Computed values

CaThI6 [R-3], neutral Ca interstitial, 32-atom cell by DFT (r2SCAN) -> total magnetization of the cell 2 μB, maximum local spin moment 0.293 μB
Cu3Pd2Ba [P6/mmm], neutral point defect Ba_i, pure-element reservoirs, 36-atom supercell by DFT (r2SCAN) -> defect formation energy 2.19 eV
CuAl2-type FeGe2, point defect Ni_Ge, 1-in-16 replacement by DFT-LDA -> electronic density of states near the Fermi level (within about 0.4 eV) 0.644 states/eV per atom, spin polarisation in the vicinity of the Fermi level -24.05 %, total magnetization of the cell 9.36 μB, maximum local spin moment 1.270 μB
Sc3NO3 [P21/m], Si substituting for N, 1 in 4 by DFT (r2SCAN) -> calculated largest gap near E_F 0.676 eV, calculated E_LUMO − E_HOMO 0.117 eV
L12 YPd3 [Pm-3m], neutral Y vacancy, 32-atom cell, Pd-rich by MS1 (remark: doubtful: it includes the strain energy of another functional's geometry) -> defect formation energy 2.31 eV
InSbTe2 [R3m] by DFT (PBEsol) -> calculated E_LUMO − E_HOMO 0.000 eV
PtPd2Cu9 [P4/mmm], neutral Pt vacancy, 48-atom cell, from the pure elements by PET-OMat-S (machine-learned potential) -> defect formation energy 1.81 eV
Li2FrAs [Pmmn] by BLYP -> bulk modulus B 15 GPa